DFT results

Q: What does r2SCAN+rVV10 give for a gain peak (mostly the scissor of NH2 bonded to Si) in the infrared difference spectrum (after less before, reacting groups only, field normal to the surface, 20 cm-1 line width) of the step N-H* + HfCp(NMe2)3 → N-Hf(C5H5)(NMe2)2* + HNMe2 on β-Si3N4(0001) with 6.0 NH2/nm² and 6.0 NH/nm² (1.5 nm² cell) (remark: such values missed their lab check in r2SCAN+rVV10; the product may have lower forms)?
A: The harmonic wavenumber is 1553 cm^-1.

Task: estimate the rev-vdW-DF2 result for the band of the Ge-H stretch of GeH2 bonded to two Si (the lower in wavenumber of 2 such; one mode per cell) at the reacting site before the step H* + H* → H2(g) (with one atom from each of two neighbouring top atoms that aren't dimerised (SiH-H and GeH-H); each site atom also has an outer H) on H-capped (001) face of silicon with 2×1 periodicity (2.4 nm² cell).
Answer: harmonic wavenumber 1999 cm^-1

Task: estimate the PBEsol at r2SCAN's lattice result for C_Si–C_O in α-quartz silica (charge +2, C1 symmetry, local vibrational mode: the 3rd highest of 4) (remark: its lab check passed, but had no case like this).
Answer: harmonic wavenumber 1430 cm^-1

Q: What does PBEsol give for the band of the bend of SiH bonded to two C and Si (the higher in wavenumber of 2 such; one mode per cell) at the reacting site after the step C2H2(g) → C2H2* (at the two atoms of one dimer (bare Si and bare Si)) on otherwise H-covered 3C-SiC(001)-2×1 (1.5 nm² cell) (remark: the product may have lower forms; less sure, as it couples to atoms that were held)?
A: The harmonic wavenumber is 709 cm^-1.

Task: estimate the PBEsol result for the band of the bend of CH bonded to two C and Ru (mixed with the skeletal bend at CH bonded to two C and Ru; the 5th highest in wavenumber of 7 such; one mode per cell) at the reacting site after the step aniline → NHPh* + H* (aniline dissociates at a bond to H) on bare Ru(0001) surface (1.0 nm² cell) (remark: such values missed their lab check in r2SCAN+rVV10; the product may have lower forms).
Answer: harmonic wavenumber 952 cm^-1

Q: What does RPBE at r2SCAN's lattice give for H_i–W_Hf in m-hafnium oxide (charge -1, C1 symmetry, local vibrational mode: the highest of 2, mainly a stretch of W-H)?
A: The harmonic wavenumber is 2092 cm^-1.

Q: What does rev-vdW-DF2 give for the band of the bend of OH bonded to two Al (the 4th highest in wavenumber of 4 such; one mode per cell) at the reacting site before the step O-H* + SiMe3Cl → O-SiMe3* + HCl on hydroxylated (0001) surface of α-Al2O3 at a bridging OH coverage of 15.3 nm⁻² (1.4 nm² cell) (remark: such values missed their lab check in r2SCAN+rVV10; less sure, as it couples to atoms that were held)?
A: The harmonic wavenumber is 749 cm^-1.